First-principles data

MnSrCs2Br6 [P-3m1, No. 164], (10-10) facet, 20.0-Å-thick slab; WC; largest spin moment on one atom 4.513 μB
VMoSe2Te2 [P-6m2, No. 187], Ga_V center, on 1 of 4 sublattice sites; HSE06+D3(BJ); largest spin moment on one atom 1.525 μB
TaGdO4 [P2/c, No. 13], (010) facet, 5.5-Å-thick slab; PBEsol; largest spin moment on one atom 6.843 μB
FeRaLiF6 [P312, No. 149], (11-20) facet, 8.0-Å-thick slab; r2SCAN; largest spin moment on one atom 4.152 μB